{"formula": "loss of one CH3CH(CH2)CH3 ligand from Ru(CH3CH(CH2)CH3)Cl3* to form RuCl3* and CH3CH(CH2)CH3* on aluminum-terminated RuAl(100)", "xc": "harmonic transition-state theory on rev-vdW-DF2", "remark": "this method missed its lab check on barriers", "log₁₀ of the forward rate constant kf (s⁻¹) at 200 °C": 0.6, "log₁₀ of the forward rate constant kf (s⁻¹) at 300 °C": 2.8, "log₁₀ of the forward rate constant kf (s⁻¹) at 400 °C": 4.3}
{"formula": "NH3⁺ + HfCl4 + 2e⁻ fragmentation channel of gas-phase HfCl4(NH3) under electron impact", "xc": "r2SCAN-D4//ωB97X-D3(BJ)", "remark": "not checked against measurements", "minimum energy thermochemically required for the reaction at 0 K [eV]": 10.87}
{"formula": "silicon-I", "case": "fluorine-vacancy pair (F_i–V_Si), charge -1, spin 1, about C3v symmetry, nucleus: Si with 4 Si at 2.36 to 2.37 Å, 2.36 Å from the atom with the most spin, mean of 6 alike", "xc": "DD-PBE0 on HSE06 geometries", "remark": "rough, as it's sensitive to the k-mesh; the isotropic part lacks core polarization", "²⁹Si a_iso [MHz]": -4.41, "A_dip(²⁹Si) (A∥ = A_iso + 2A_dip) [MHz]": -1.71}
{"formula": "gaseous WF6(NHMe2)", "case": "name: (dimethylamine)hexafluorotungsten", "xc": "binary-encounter-Bethe (BEB) theory on Hartree-Fock orbitals with an ωB97M-V threshold", "remark": "not checked against measurements; Hartree-Fock's electronic state may differ from DFT's", "total electron-impact ionization cross section at 100 eV [Å²]": 15.6, "total electron-impact ionization cross section at 200 eV [Å²]": 14.1, "total electron-impact ionization cross section at 500 eV [Å²]": 9.22, "total electron-impact ionization cross section at 1000 eV [Å²]": 5.84}
{"formula": "Cl at the coincidence interface of Rh(111) with β-Si3N4(0001)", "case": "one solute atom per 1.56 nm², matched at 25:3 surface cells, rotated by 30°, Si3N4 strained by 2% and 2%", "xc": "RPBE", "remark": "the same calculation in r2SCAN missed its lab check; an idealized interface, with no sites tried inside the Si3N4; includes a transfer of charge that parted faces wouldn't have", "Rice-Wang change in work of separation per solute atom, solute on the Si3N4 fracture surface (negative if embrittling) [eV]": -2.67}
{"formula": "4H-silicon carbide", "case": "substitutional nickel impurity at the silicon site (Ni_Si), on the hexagonal site of Si, net spin 1 μB at charge +1 and 2 μB at charge 0", "xc": "DD-r2SCAN", "remark": "from an extrapolated curve; such barriers missed their lab check, and real ones can be far lower", "ΔEb for hole capture, q = 0 (classical, from potential energy curves along the configuration coordinate) [eV]": 0.07}
{"formula": "aqueous-phase reaction of F⁻ with Ge(SiH3)F2-H (SiGe cluster model) that breaks the Ge-H bond", "case": "3 further explicit waters, etchant at 1 mol/L, associative path", "xc": "r2SCAN-D4/SMD//B3LYP-D4", "remark": "this method missed its lab check; the change with temperature is unreliable; ωB97M-V's barriers for Ge and SiGe are far above those from measured etch rates", "base-10 logarithm of the per-bond Eyring rate in s⁻¹ at 80 °C and an etchant concentration of 1 mol L⁻¹": -4.5}
{"formula": "hydroxylated α-Al2O3(0001), with 15.3 bridging OH per nm²", "case": "O atom (bonded to C and Hf; accepting an H bond from O; one of 3 alike) of intact adsorbed Hf(OMe)4, coverage 0.73 per nm²", "xc": "r2SCAN on r2SCAN+rVV10 geometries", "O Bader charge (ground state) [e]": -1.23, "O Bader charge (core-hole state, incl. hole charge) [e]": -0.71, "increase in the adsorbate's Bader electron population with the core hole (an overestimate of the charge transfer)": 0.14, "initial-state O 1s CLS range over like atoms (max − min) [eV]": 0.17}
{"formula": "CH3NH(ads) → CH2NH(ads) + H(ads) on the Ir(111) surface", "xc": "optB88-vdW//rev-vdW-DF2", "remark": "the same calculation in rev-vdW-DF2 missed its lab check", "forward activation barrier from the adsorbed reactant [eV]": 0.67}
{"formula": "reaction CH3C(O)CHCCH2* + O* → CH3C(O)CHCCH* + OH* on the Mo(321) surface", "xc": "harmonic transition-state theory on rev-vdW-DF2", "remark": "this method missed its lab check on barriers", "log10 of the forward rate coefficient in s⁻¹ per surface site at 200 °C, for unit coverages of the reactants": 1.3, "log10 of the forward rate coefficient in s⁻¹ per surface site at 300 °C, for unit coverages of the reactants": 3.5, "log10 of the forward rate coefficient in s⁻¹ per surface site at 400 °C, for unit coverages of the reactants": 5.0, "300 °C reverse rate constant per site at unit coverages, log10(k/s⁻¹)": 2.6}
{"formula": "CoBr2", "sg": "P-3m1", "xc": "optB88-vdW//rev-vdW-DF2", "remark": "not checked against measurements; open d shells are described poorly without a U", "harmonic formation free energy at 200 °C relative to solid Co and gaseous Br2 at 1 bar [eV atom⁻¹]": -0.337, "harmonic formation free energy at 300 °C relative to solid Co and gaseous Br2 at 1 bar [eV atom⁻¹]": -0.289, "harmonic formation free energy at 400 °C relative to solid Co and gaseous Br2 at 1 bar [eV atom⁻¹]": -0.241}
{"formula": "amidine formation on Cu(111) via Me-amd(ad) + H2O(ad) → HMe-amd(ad) + OH(ad)", "case": "HMe-amd: N,N'-dimethylacetamidine, Me-amd: N,N'-dimethylacetamidinate", "xc": "rev-vdW-DF2", "O-H bond length in the transition state (breaking bond) [angstrom]": 1.14, "N–H distance in the transition state, forming bond [angstrom]": 1.37, "transition-state imaginary-mode wavenumber with immobile slab atoms, sign dropped [cm^-1]": 373, "net charge on the adsorbate at the saddle point (Bader partitioning) [e]": -0.54, "ZPE(TS) − ZPE(reactant state) [eV]": -0.07}
{"formula": "amorphous phase of In-Ga-Zn-O with 1:1:2 cation stoichiometry", "case": "O atom (bonded to 2 In, 1 Ga and 1 Zn at 2.03 to 2.19 Å), defect-free, quenched sample 3", "xc": "LAK on r2SCAN geometries", "remark": "such values missed their lab check; a learned potential made the glass", "nuclear quadrupole coupling constant C_Q of ¹⁷O [MHz]": 3.13}
{"formula": "amorphous InZnO_x (In/Zn = 1/3)", "case": "Zn atom (with a share of the trapped electrons; neighbours O at 1.94 and 2.10 Å; nearest metal Zn at 2.40 Å; 4.4 Å from the defect) at an O vacancy holding one H (charge -1; as H on metal; the missing O was bonded to 2 In and 2 Zn; nearest metals Zn at 1.8 Å, In at 2.0 Å, In at 2.3 Å, Zn at 2.4 Å and Zn at 3.3 Å)", "xc": "r2SCAN", "remark": "such values missed their lab check; a learned potential made the glass; it may ionize in a larger cell; metals trap two of the electrons, and in HSE06 such forms are almost never as stable as charge +1", "C_Q (e²qQ/h) of ⁶⁷Zn [MHz]": 34.1, "EFG tensor asymmetry": 0.85}
{"formula": "bare Co(0001)", "case": "bis(cyclopentadienyl)cobalt adsorbed on a full inhibitor layer of bis(dimethylamino)dimethylsilane (bound by SiMe2(NMe2)2 → SiC6H17N2* + ½ H2; 0.7 per nm²), 1.47 nm² cell", "xc": "r2SCAN+rVV10", "remark": "not checked against measurements", "energy change on adsorption of the intact molecule (negative if bound) [eV]": -1.02}
{"formula": "[MoO2Cl2(AsH3)]⁻ (loose complex) → Cl⁻ + MoO2Cl(AsH3) in the gas phase", "xc": "ωB97M-V//ωB97X-D3(BJ)", "remark": "not checked against measurements", "fragmentation energy at 0 K [eV]": 2.57}